| compound | functional | remark | d_min(Ni–Al), adsorbate Ni to surface Al [angstrom] | shortest bond from adsorbate Ni to surface Ni [angstrom] | d_min(C–Al), adsorbate C to surface Al [angstrom] | longest Ni-C bond length in the adsorbate [angstrom] | longest C-C bond length in the adsorbate [angstrom] |
|---|---|---|---|---|---|---|---|
| nickel complex Ni(cyclo[CCHCHCHCH])(CH2CHCH2) on Al-terminated NiAl(100) | rev-vdW-DF2 | an adsorbate's ring lies on the surface, and has nearly left its metal | 2.40 | 2.67 | 2.29 | 2.19 | 1.45 |